Calculated properties

Calculations on LaAgSb [P63/mmc] with DFT-r2SCAN yield a c-axis resistivity scaling figure of merit (ρ$_{0λ}$) of 14.06 10⁻¹⁶ Ω m². With TM, we obtain for IrAl5 [I4/mcm] a formation enthalpy of -0.39 eV atom⁻¹. With DFT-PBEsol, we obtain for tetragonal B$_{7}$N$_{4}$Sb$_{3}$ [I$\bar{4}$m2, tetragonal] (remark: without LO-TO splitting) an ω$_{max}$(Γ) of 1104 cm-1. Calculations on Mg2Cd3S5 [R-3m] (+2% biaxial strain in the (10-10) plane) with DFT-PBEsol yield an energy relative to the unstrained structure of 6.767 meV atom⁻¹ and an average in-plane stress (tensile positive) of 2.802 GPa. Calculations on rhombohedral Pd$_{2}$BaSi [R$\bar{3}$m, rhombohedral] with HSEsol yield a mean density of states in a window of roughly ±0.2 eV centred on E$_{F}$ of 0.518 states/eV per atom and an average band velocity magnitude at E$_{F}$ of 6.378 10⁵ m/s. With mBEEF, we obtain for cubic Zr$_{3}$Mg [Pm$\bar{3}$m, cubic] a V/N of 22.1 Å^3/atom. Calculations on tetragonal scheelite lutetium niobate with DFT-PBEsol (remark: doubtful: the cell is unstable against strain in DFT) yield an elastic constant C$_{11}$ of 281.9 GPa, an elastic constant C$_{12}$ of 130.9 GPa, an elastic constant C$_{13}$ of 73.05 GPa, an elastic constant C$_{33}$ of 229.7 GPa and an elastic constant C$_{44}$ of 32.98 GPa. Calculations on trigonal Zn$_{6}$SSe$_{4}$Te [P3m1, trigonal] with DFT-r2SCAN yield an electron effective mass m* of 0.14 m0. With DFT-r2SCAN, we obtain for orthorhombic AlMg [Pmmm, orthorhombic] a volumetric mass density of 2.258 g/cm^3, an average nearest-neighbor distance of 2.968 angstrom, a lattice parameter a of 2.968 angstrom, a unit-cell edge length b of 2.972 angstrom, a c lattice constant of 4.274 angstrom and an average of the 11 shortest interatomic distances from the Al site of 2.987 angstrom. With DFT-HSE06, we obtain for CsPN2 [Fd-3m] (remark: without LO-TO splitting) an ω$_{max}$(Γ) of 1206 cm-1. With DFT-PBEsol, we obtain for Pb3Sn3Se2Te4 [C2/m] a lowest ω$_{opt}$(Γ) (< 0 if imaginary) of 21.03 cm-1. Calculations on tetragonal MgRb$_{2}$Cl$_{2}$Br$_{2}$ [I4/mmm, tetragonal] with HISS yield an elastic constant C$_{13}$ of 10.36 GPa, an elastic constant C$_{33}$ of 33.95 GPa, an elastic constant C$_{44}$ of 5.97 GPa, a Poisson's ratio ν$_{H}$ in the Hill approximation of 0.285, a longitudinal acoustic velocity (polycrystalline average) of 3.218 km/s and a transverse acoustic velocity v$_{T}$ in polycrystalline form of 1.764 km/s. With DFT-r2SCAN, we obtain for chalcopyrite magnesium silicon nitride (external pressure of 20 GPa) a volume change of -8.835 %. Calculations on rhombohedral HgMgS$_{2}$ [R3m, rhombohedral] (external pressure of 3 GPa) with DFT-r2SCAN (remark: without LO-TO splitting) yield an ω$_{max}$(Γ) of 359 cm-1. With BLYP, we obtain for tetragonal AuO [P4$_{2}$/mmc, tetragonal] a V/N of 16.4 Å^3/atom. With r2SCAN+D3(BJ), we obtain for orthorhombic LiKO [Cmce, orthorhombic] (+2.25% shear, axes [100] and [010]) (remark: without LO-TO splitting) an ω$_{max}$(Γ) of 699 cm-1. Calculations on MoTiSiGe3 [C2] with DFT-r2SCAN yield a mean density of states in a window of roughly ±0.4 eV centred on E$_{F}$ of 0.400 states/eV per atom and a highest zone-center phonon frequency of the computed cell of 352.9 cm-1. Calculations on tetragonal magnesium sulfide (MgS) [P4/nmm, tetragonal] with vdW-DF-C09 (remark: doubtful: it relaxed to a cell whose proportions differ from the given one's by over 8%) yield a calculated minimum direct energy gap of 1.964 eV. Calculations on PdIn4Sb [C2/m] with optB86b-vdW yield a calculated E$_{g}$ of 0.00 eV. Calculations on TiTa2W5 [I4/mmm] with PET-OMat-S (machine-learned potential) yield a V/N of 16.6 Å^3/atom. Calculations on Ag2Cu2TiSe4 [I-42m] with PBE0 yield an elastic constant C$_{33}$ of 73.36 GPa, an elastic constant C$_{44}$ of 16.28 GPa, a Poisson's ratio ν$_{H}$ in the Hill approximation of 0.322, a longitudinal acoustic velocity (polycrystalline average) of 3.599 km/s, a transverse acoustic velocity v$_{T}$ in polycrystalline form of 1.843 km/s and a Debye temperature from elastic constants of 216.4 K. With DFT-PBEsol, we obtain for monoclinic Al$_{6}$PtRu$_{5}$ [C2/m, monoclinic] (remark: doubtful: it relaxed to a cell whose proportions differ from the given one's by over 8%) a bulk modulus of 220 GPa. With DFT-HSE06, we obtain for monoclinic Sc$_{2}$SiGeO$_{7}$ [Cm, monoclinic] a calculated E$_{g}$ of 6.47 eV. Calculations on Hf4RhZn [P4/mmm] (+3% biaxial strain in the (001) plane, other dimensions held) with DFT-HSE06 (remark: without LO-TO splitting) yield an ω$_{max}$(Γ) of 166 cm-1. With DFT-PBEsol, we obtain for orthorhombic Al$_{4}$InSbAs$_{4}$ [Imm2, orthorhombic] (+1% biaxial strain parallel to (001)) (remark: doubtful) an average high-frequency dielectric constant of 11.12 and an orientationally averaged refractive index in the long-wavelength limit of 3.334. With PET-OMAD-S (machine-learned potential), we obtain for rhombohedral copper indium sulfide (CuInS$_{2}$) [R3m, rhombohedral] a Debye temperature from elastic constants of 254.0 K. In the lab, CuInS2 (I-42d) shows a Debye temperature of 264 K (bulk). Calculations on CdZn2S3 [R3m] with DFT-PBEsol yield a V/N of 20.9 Å^3/atom. Calculations on tetragonal Ag$_{4}$Rh [I4/m, tetragonal] with DFT-HSE06 (remark: without LO-TO splitting) yield an ω$_{max}$(Γ) of 167 cm-1. Calculations on dehydroxylated pyrophyllite (Al$_{2}$Si$_{4}$O$_{11}$) (uniaxial strain ε = +1.5% along [010]) with r2SCAN+D3(BJ) yield an energy relative to the unstrained structure of 1.517 meV atom⁻¹ and a uniaxial stress (tension positive) of 2.568 GPa. Calculations on rhombohedral Ca3SiO5 [R3m] with DFT-r2SCAN (remark: without LO-TO splitting) yield an ω$_{max}$(Γ) of 972 cm-1. With WC, we obtain for CdYAuGa [F-43m] (remark: doubtful) a mean density of states in a window of roughly ±0.2 eV centred on E$_{F}$ of 0.352 states/eV per atom and an average band velocity magnitude at E$_{F}$ of 8.196 10⁵ m/s. Calculations on orthorhombic AlAgMg [Cmcm, orthorhombic] (same cell size and shape as MgCuAl) with DFT-r2SCAN yield a mean density of states in a window of roughly ±0.2 eV centred on E$_{F}$ of 0.264 states/eV per atom, a direction-averaged Drude plasma frequency of 6.588 eV and a mean ρ$_{0}$ × λ over crystal directions of 11.99 10⁻¹⁶ Ω m².